{"formula": "Ag2In2GeS6", "sg": "Cc", "case": "+1.12% [010]/[001] shear strain", "xc": "DFT (LDA)", "hole mass (harmonic mean over directions) [m_e]": 0.890}
{"formula": "Ge2Si3", "sg": "C2/m", "case": "-1% equibiaxial strain in (001)", "xc": "DFT-PBEsol", "hole mass (harmonic mean over directions) [m_e]": 0.167, "energy relative to the unstrained cell [meV/atom]": 2.334, "mean in-plane stress, positive in tension [GPa]": -1.763}
{"formula": "Li6CdO4", "sg": "P4_2/nmc", "xc": "LDA+U", "hole mass (harmonic mean over directions) [m_e]": 1.634}
{"formula": "Mg2HfZrO6", "sg": "P4/mmm", "xc": "DFT-r2SCAN", "remark": "doubtful", "hole mass (harmonic mean over directions) [m_e]": 1.619}